formula  system  functional  remark  minimum bond length d(Si–Se) for Si in 5-fold coordination [Å]  longest Si-Se distance for 5-coordinate Si [Å]
SnS-structured monolayer SiSe  uniform polarization switching, lattice not relaxed, at the highest-energy point of the path  r2SCAN+rVV10  not checked against measurements  2.38  3.56